We ran PET-MAD-S 1.6 (machine-learned potential) on Cs2TeCl4Br2 (I4/mmm) and found that its energy of formation is -1.49 eV per atom. When TiSnSe₄ (No. 44) is calculated with rev-vdW-DF2, the energy of formation is -0.67 eV per atom. We ran DFT-r2SCAN on Rb₂PbCl₄ (No. 12) and found that its energy of formation is -1.86 eV per atom. When In4NSb3 (I-42m) is calculated with PET-OMAD-S (machine-learned potential), the energy of formation is 0.04 eV per atom. When AgCuHgSnTe4 (I-4) is calculated with optB88-vdW (remark: doubtful: it includes the strain energy of another functional's geometry), the energy of formation is -0.07 eV per atom. When SbIn₃S₆ (No. 11) is calculated with vdW-DF-cx (remark: doubtful: it includes the strain energy of another functional's geometry), the energy of formation is -0.64 eV per atom. When PbAs₂S₄ (No. 166) is calculated with rev-vdW-DF2, the energy of formation is -0.29 eV per atom. When Y₂PdMn₃Al₄ (No. 115) is calculated with DFT-PBEsol, the energy of formation is -0.22 eV per atom. When Pt4Cu2InGa (I4/mmm) is calculated with LAK, the energy of formation is -0.46 eV per atom. We ran DFT-r2SCAN on MgLaIrGe2 (F222) (F222 order) and found that its energy of formation is -0.70 eV per atom. We ran PET-OMat-S (machine-learned potential) on Mg₄MnSTe₄ (No. 82) and found that its energy of formation is -0.83 eV per atom. We ran MACE-MPA-0 (machine-learned potential) on MgPb₃Se₃Te (No. 25) and found that its energy of formation is -0.64 eV per atom. We ran DFT-r2SCAN on Mg₆SSe₂Te₃ (No. 6) (remark: doubtful: it includes the strain energy of another functional's geometry) and found that its energy of formation is -1.27 eV per atom. We ran DFT-HSE06 on MoSn3Se8 (P-3m1) (remark: doubtful: it includes the strain energy of another functional's geometry) and found that its energy of formation is -0.30 eV per atom. When CaAgTe₂ (No. 123) is calculated with vdW-DF-cx, the energy of formation is -0.75 eV per atom. We ran DFT-r2SCAN on Nb2Ni (I4/mcm) and found that its energy of formation is -0.17 eV per atom. When CoCu₂Ti₄ (No. 166) is calculated with DFT-PBEsol, the energy of formation is 0.05 eV per atom. We ran DFT-PBEsol on W₂VCr₂N₅ (No. 160) (remark: doubtful) and found that its energy of formation is -0.50 eV per atom. When Ba₂Au₂HfS₅ (No. 12) is calculated with MS0 (remark: doubtful: it includes the strain energy of another functional's geometry), the energy of formation is -1.34 eV per atom. We ran AM05 on NaMgAsI6 (P312) (remark: doubtful: it includes the strain energy of another functional's geometry) and found that its energy of formation is -0.90 eV per atom. We ran MS2 on Fe₄SiGe₃ (No. 229) (remark: doubtful: it includes the strain energy of another functional's geometry) and found that its energy of formation is -0.11 eV per atom. We ran mBEEF on Hf₆MnAs₂ (No. 189) (remark: doubtful: it includes the strain energy of another functional's geometry) and found that its energy of formation is -0.58 eV per atom. When Ta₂Al₃ (No. 139) is calculated with RPA@r2SCAN, the energy of formation is -0.14 eV per atom. Experimentally, Ta2Al3 (phase not stated) has a formation enthalpy of -94.6 kJ/mol (298 K, Knudsen effusion mass spectrometry). When RuGe2 (C2/m) is calculated with DFT-PBEsol, the energy of formation is -0.33 eV per atom. We ran SOGGA on Pb₂AlBiO₆ (No. 225) and found that its energy of formation is -1.46 eV per atom. When Co₃NiAl₂ (No. 8) is calculated with optB88-vdW (remark: doubtful: it includes the strain energy of another functional's geometry), the energy of formation is -0.25 eV per atom. When WTiSe₃Te (No. 164) is calculated with r2SCAN+rVV10, the energy of formation is -0.74 eV per atom. When LiFeO₃ (No. 148) is calculated with DFT-r2SCAN, the energy of formation is -1.59 eV per atom. When SrAu₂GeTe₄ (No. 23) is calculated with DFT-r2SCAN (remark: doubtful: it relaxed to a cell whose proportions differ from the given one's by over 8%), the energy of formation is -0.54 eV per atom. When CrSn₂ (No. 180) is calculated with PET-OMat-S (machine-learned potential), the energy of formation is 0.37 eV per atom. When ScInGaAlO₆ (No. 146) is calculated with DFT-HSE06 (remark: doubtful: the cell isn't fully relaxed), the energy of formation is -2.54 eV per atom. When Ag2In4BiSbTe4 (C222) is calculated with BEEF-vdW, the energy of formation is -0.19 eV per atom.